MACE-MPA-0 (machine-learned potential) predicts that TaNbFe4In2 (space group R-3m) has an E_f of 0.03 eV atom⁻¹.
GGA-PBE predicts that NaLiAl2Se4 (space group C2221) (remark: doubtful: it includes the strain energy of another functional's geometry) has an E_f of -1.02 eV atom⁻¹.
LDA gives OPb6S5 (space group C2/m, No. 12) an E_f of -0.80 eV atom⁻¹.
PET-OMat-S (machine-learned potential) gives Co2HfGa2 (space group I4/mmm) an E_f of -0.24 eV atom⁻¹.
WC predicts that BaS3 (space group P-421m, No. 113) has an E_f of -1.31 eV atom⁻¹.
GGA-PBEsol gives HfNbO4 (space group I-4m2, No. 119) an E_f of -3.06 eV atom⁻¹.
GGA-PBE gives Ga4C (space group P-43m) an E_f of 0.50 eV atom⁻¹.
SevenNet-l3i5 (machine-learned potential) gives BaBiBrO2 (space group I4mm, No. 107) an E_f of -1.88 eV atom⁻¹.
GGA-PBE predicts that NaLiTa2O6 (space group Fm-3m) has an E_f of -2.68 eV atom⁻¹.
SevenNet-0 (machine-learned potential) gives Co3PbC (space group Pm-3m) an E_f of 0.25 eV atom⁻¹.
optB86b-vdW gives HfVO4 (space group Pmc21) (remark: doubtful: it includes the strain energy of another functional's geometry) an E_f of -2.98 eV atom⁻¹.
revPBE gives NNi3V (space group Pm-3m, No. 221) (remark: doubtful: it includes the strain energy of another functional's geometry) an E_f of 0.07 eV atom⁻¹.
LDA predicts that C2FSc3 (space group P-3m1, No. 164) (P-3m1-ordered, unlike-pair fraction 17%) (remark: doubtful: it includes the strain energy of another functional's geometry) has an E_f of -1.11 eV atom⁻¹.
optB86b-vdW predicts that Ti7Nb2 (space group P-6m2) (remark: doubtful: it includes the strain energy of another functional's geometry) has an E_f of 0.04 eV atom⁻¹.
GGA-PBE predicts that Hf2O8PbSi (space group P3m1, No. 156) (remark: doubtful: it includes the strain energy of another functional's geometry) has an E_f of -2.47 eV atom⁻¹.
GGA-PBEsol predicts that K3PS4 (space group I-42m, No. 121) (remark: doubtful: it includes the strain energy of another functional's geometry) has an E_f of -0.89 eV atom⁻¹.
GGA-PBE predicts that AlMn2Zn (space group P4/mmm, No. 123) (remark: doubtful: it includes the strain energy of another functional's geometry) has an E_f of -0.09 eV atom⁻¹.
MS2 gives Al3AsP2 (space group P3m1, No. 156) an E_f of -0.71 eV atom⁻¹.
SevenNet-0 (machine-learned potential) predicts that In2GaSb2As (space group P3m1) has an E_f of -0.15 eV atom⁻¹.
GGA-PBE gives AsNiP3 (space group P-1, No. 2) an E_f of -0.16 eV atom⁻¹.
GGA-PBE predicts that B1 CTi has an E_f of -0.88 eV atom⁻¹. Experimentally, it has a formation enthalpy of -44.1 kcal/mol (298 K, composition TiC0.996, corrected with newer TiO2 formation heat, combustion calorimetry).
GGA-PBE gives C2SiZr (space group P3m1, No. 156) (P3m1-ordered, unlike-pair fraction 25%) (remark: doubtful: it includes the strain energy of another functional's geometry) an E_f of -0.08 eV atom⁻¹.
GGA-PBE gives Co2Fe3Ni (space group P-3m1, No. 164) an E_f of 0.00 eV atom⁻¹.
SevenNet-l3i5 (machine-learned potential) gives MnP-type PdSi (space group Pnma, No. 62) an E_f of -0.54 eV atom⁻¹. Measurements on PdSi (Pnma) find a formation enthalpy of -57.7 kJ/mol, or -0.299 eV/atom (298 K).
GGA-PBEsol gives GePb3 (space group C2/m, No. 12) an E_f of 0.10 eV atom⁻¹.
r²SCAN predicts that HfN3VZr (space group P3m1, No. 156) (remark: doubtful) has an E_f of -1.68 eV atom⁻¹.
r²SCAN gives AsGa3PSb (space group Cm, No. 8) (remark: doubtful: it includes the strain energy of another functional's geometry) an E_f of -0.35 eV atom⁻¹.
LDA predicts that NiRu3Si8 (space group Cmmm, No. 65) has an E_f of -0.37 eV atom⁻¹.
PET-OMat-S (machine-learned potential) gives KLa2RbS4 (space group C2/m, No. 12) an E_f of -1.91 eV atom⁻¹.
GGA-PBEsol predicts that C3HfN3Ti5 (space group Cm, No. 8) has an E_f of -1.45 eV atom⁻¹.
WC predicts that LuO3Sc (space group R3m, No. 160) (remark: doubtful: it includes the strain energy of another functional's geometry) has an E_f of -3.64 eV atom⁻¹.
GGA-PBEsol predicts that O4ScTa (space group Cmc21, No. 36) has an E_f of -3.11 eV atom⁻¹.